First-principles data

HfTaSiGe (Pmm2) by PET-OMAD-S (machine-learned potential) (remark: doubtful: it relaxed to a cell whose proportions differ from the given one's by over 8%) -> shear modulus (VRH average) 57.65 GPa, Hill-averaged Young's modulus 153.1 GPa
wurtzite MgTe (P63mc) by PET-MAD-S 1.6+D3(BJ) (machine-learned potential) -> shear modulus (VRH average) 12.39 GPa, Hill-averaged Young's modulus 33.33 GPa, elastic stiffness c11 53.34 GPa, elastic stiffness c12 28.83 GPa, elastic stiffness c13 24.62 GPa, elastic stiffness c33 60.24 GPa
ilmenite-type MgSnO3 (R-3) by rigid-ion Morse (force field) -> shear modulus (VRH average) 68.88 GPa, Hill-averaged Young's modulus 179.2 GPa, elastic stiffness c11 286.4 GPa, elastic stiffness c12 115.7 GPa, elastic stiffness c13 84.26 GPa, elastic stiffness c33 225.7 GPa
AuI (P42/ncm) by optB88-vdW -> shear modulus (VRH average) 7.58 GPa, Hill-averaged Young's modulus 19.87 GPa, elastic stiffness c11 29.99 GPa, elastic stiffness c12 10.72 GPa, elastic stiffness c13 12.50 GPa